DFT results

According to HSE06, In₂Al₃N₄P in I4̄m2, no. 119 (lattice fixed to that of Ga₂Al₃N₄P) (remark: doubtful) has a calculated band gap of 0.28 eV. According to PBEsol, CdGa₂GeAs₄ in I4̄2m, no. 121 (lattice fixed to that of CdGa₂SnAs₄) has a calculated band gap of 0.00 eV. According to TM, FeCoPtAu₅ in Pmm2, no. 25 has a calculated band gap of 0.00 eV. According to HSE06, Ba₃Sr₂CaPd₃Ag₃ in C2, no. 5 ((100) biaxial strain, ε = -1%) has a calculated band gap of 0.00 eV. At the PBEsol+DMFT level, TaNiCo₂ in P4/mmm, no. 123 shows a calculated band gap of 0.00 eV. At the evGW0@r2SCAN level, BeZnSiGeAs₄ in C2, no. 5 (I4̄-ordered) shows a calculated band gap of 1.40 eV. According to r2SCAN, Al5InP2As4 in P3m1 has a calculated band gap of 1.11 eV. According to HSE06, YLuGe2O7 in C2 has a calculated band gap of 5.75 eV. At the M06-2X level, MgGeAs2 in I-42d shows a calculated band gap of 3.86 eV. At the DSH level, C₂H₃AgClN in P2₁/m, no. 11 (P = 3 GPa) shows a calculated band gap of 5.78 eV. At the BLYP level, Hf₄Mo in R3̄m, no. 166 shows a calculated band gap of 0.00 eV. According to HSE06, Al2SSe2 in P-3m1 has a calculated band gap of 1.21 eV. At the WC level, Pb₂AlTaO₆ in Fm3̄m, no. 225 shows a calculated band gap of 2.58 eV. According to HSE06, Mg₅ZnSSe₅ in R3, no. 146 has a calculated band gap of 3.51 eV. At the LDA level, Sn4S5Se2Te in P3m1 (-0.75% uniaxial strain along [11-20]) shows a calculated band gap of 0.00 eV. At the HSE06 level, CuPo in F4̄3m, no. 216 shows a calculated band gap of 0.00 eV. According to HSE06, CsRbMg₂SbP in P3̄m1, no. 164 has a calculated band gap of 1.15 eV. At the HSE06 level, Ga₂AlB₂As₅ in Cm, no. 8 shows a calculated band gap of 1.20 eV. At the OFR2 level, BaMgCu in P4/nmm, no. 129 ((001) biaxial strain, ε = -1%) shows a calculated band gap of 0.00 eV. At the HSE06 level, Cs2CoSeSF in Cm shows a calculated band gap of 1.99 eV. At the vdW-DF3-opt1 level, LaRhAl₄Si₂ in P4/mmm, no. 123 shows a calculated band gap of 0.00 eV. At the PBEsol level, CaCuFeP2 in I-4m2 (remark: not the ground state) shows a calculated band gap of 0.00 eV. According to PBEsol+DMFT, HfMnCoRh in F-43m (+1% uniaxial strain along [001]) has a calculated band gap of 0.00 eV. At the r2SCAN level, Ca2Sc3Se6 in C2/m (on the lattice of Ca2Sc3S6) shows a calculated band gap of 0.00 eV.